1. MnNiAs [P4/nmm]: DFT (r2SCAN) E_form -0.41 eV/atom
2. PdScTe3 [Cm]: r2SCAN+rVV10 E_form -0.88 eV/atom
3. ScTiRuO6 [Pmn21]: r2SCAN+U E_form -2.59 eV/atom
4. YHfGe2N5 [P2_1/m]: DFT (r2SCAN) E_form -0.92 eV/atom
5. Bi2PdHfO6 [P2_1/c]: r2SCAN+rVV10 E_form -1.95 eV/atom
6. CaB2TeO6 [P2_1/c]: DFT (r2SCAN) E_form -2.31 eV/atom
7. Zn6Fe10S21 [Cm]: DFT (r2SCAN) E_form -0.56 eV/atom
8. Ga2AlB3 [P-1], no spin: DFT (r2SCAN) E_form 0.05 eV/atom
9. CaFe2O4 (calcium ferrite) [R-3m]: DFT (r2SCAN) E_form -2.10 eV/atom; vs experiment: CaFe2O4 (Pnma): formation enthalpy -1476.5 kJ/mol, or -2.1862 eV/atom (298 K)
10. Al2N [I41/amd]: DFT (r2SCAN) E_form -0.74 eV/atom
11. CoPdZn2 [Fm-3m]: DFT-PBEsol E_form -0.24 eV/atom
12. W3N5 [Pbca]: DFT (r2SCAN) E_form -0.47 eV/atom
13. Mo2TcO8 [C2/m]: r2SCAN+U E_form -1.84 eV/atom
14. Cs2NiCoO4 [C2]: r2SCAN+U E_form -1.25 eV/atom
15. WIr3Si4 [Cm]: DFT (r2SCAN) E_form -0.54 eV/atom
16. NaLi3N [Fd-3m]: DFT (r2SCAN) E_form -0.14 eV/atom
17. CoAlB [I-4m2]: DFT (r2SCAN) E_form -0.27 eV/atom
18. Mn3IrCu4 [R-3m]: DFT (r2SCAN) E_form -0.08 eV/atom
19. Ca4Ga2SnN6 [C2/m]: DFT (r2SCAN) E_form -0.78 eV/atom
20. Zn5Te3Se2 [I4/mmm]: r2SCAN+rVV10 E_form -0.39 eV/atom
21. Bi2PoTeSe [R-3m]: r2SCAN+rVV10 E_form -0.31 eV/atom
22. Y3Rh2Sb3 [P2_1/m]: DFT (r2SCAN) E_form -1.17 eV/atom
23. PuCuHg [P-62m]: DFT (r2SCAN) E_form -0.19 eV/atom
24. CrHfO5 [P2_12_12]: r2SCAN+rVV10 E_form -2.61 eV/atom